Computed values

At the DFT (r2SCAN) level, cubic aluminium phosphide in F-43m (in shear on (111) along [1-10], other stresses relaxed) (remark: on a coarse k-mesh that may miss the band edges) shows a band gap at the r2SCAN maximum stress of 0.00 eV.
According to ωB97X-D3(BJ), gaseous RhBrCl2 (remark: a ground state's spin is unsure) has a magnitude of the dipole moment of 2.35 D.
At the DFT (r2SCAN) level, diffusion of interstitial N in hexagonal tantalum disilicide in P6222 (remark: not checked against measurements; a lower path may have been missed) shows an activation energy for migration in the (001) plane neglecting zero-point energy of 0.96 eV and a ZPE-corrected diffusion barrier in the (001) plane of 0.92 eV.
At the r²SCAN+rVV10 level, (001)-oriented polar orthorhombic HfO2 (space group Pca2_1) between short-circuited (110)-oriented molybdenum electrodes (8 cation planes thick, bcc Mo strained to fit the film, abrupt single-domain model, polarization counted from cubic fluorite, with 1/2 H added for each outermost cation at its top interface, polarized away from the top interface) (remark: not checked against measurements) shows a zero-field surface-normal polarization of the local structure at mid-thickness (cubic fluorite taken as P = 0) of 59.2 μC/cm2, an electric displacement field (D) at the film midplane of 60.6 μC/cm2, an εzz at the film center (relative to bulk at the same in-plane lattice) of -0.2 % and a bulk ⟨Δz⟩ (mean out-of-plane polar cation–anion offset) of 0.29 Å.
At the r²SCAN molecular dynamics level, a recoiling W atom in tungsten disulphide (2H polytype, bonded to 6 S, 150-atom cell at 0 K, at r2SCAN+rVV10's lattice, kicked about 3° off the line of one of its bonds, towards that neighbour, 3° from pointing at a bonded neighbour, 130° from the c axis, on a line that passes 0.1 Å from the S atom 2.4 Å ahead, one trajectory after a recoil of 27.1 eV) shows a potential energy relative to the perfect crystal at 93.78 fs of 17.44 eV, a potential energy relative to the perfect crystal at 142.21 fs of 19.91 eV, a potential energy relative to the perfect crystal at 213.3 fs of 20.92 eV, a potential energy relative to the perfect crystal at 316.9 fs of 20.39 eV, a potential energy relative to the perfect crystal at 474.34 fs of 19.01 eV and a potential energy relative to the perfect crystal at 707.9 fs of 18.40 eV.
According to DD-r²SCAN, a Tc_Si center in α-quartz silicon dioxide (net spin 4 μB at charge -1 and 3 μB at charge -2) (remark: such barriers missed their lab check, and real ones can be far lower) has a classical activation energy for electron capture at charge -1, from the CC diagram of 0.04 eV and a non-radiative electron-capture barrier by Marcus theory, starting from charge state -1 of 0.05 eV.
At the r²SCAN+rVV10 level, (Zn, Mo)-codoped GaN in the rocksalt structure (37.5% and 12.5% of cation sites, respectively) (stress-free, one quasi-random Ga24Zn18Mo6N48 cell) shows a N effective coordination number of 4.9 and a mean bond length around N of 2.085 Å.
According to r²SCAN+rVV10 on rescaled r²SCAN geometries, P trapped at a vacancy of Si in orthorhombic titanium monosilicide in Pnma (P next to 2 Si and 7 Ti, including the vacancy's formation, P taken from P2 gas, removed Si referred to the pure element) (remark: not checked against measurements) has a solution energy without ZPE correction of -1.63 eV and a solution energy with zero-point vibrational energy (ZPVE) evaluated at the r2SCAN level of -1.60 eV.